{"formula": "Al2 Ga1 N4 Y1", "sg": "C2/m, no. 12", "case": "uniaxial strain ε = -1% along [100]", "xc": "LDA", "electron band mass [m₀]": 0.43}
{"formula": "vacancy-ordered double perovskite Cs2PtCl6", "case": "uniaxial strain ε = +0.5% along [111]", "xc": "PBEsol", "electron band mass [m₀]": 0.83}
{"formula": "H3 Li1 O3 Si1", "sg": "Pna2_1, no. 33", "xc": "PBE+D3(BJ)", "electron band mass [m₀]": 1.18}
{"formula": "KAgAlF5", "sg": "Pmmm", "xc": "PBEsol", "electron band mass [m₀]": 0.65}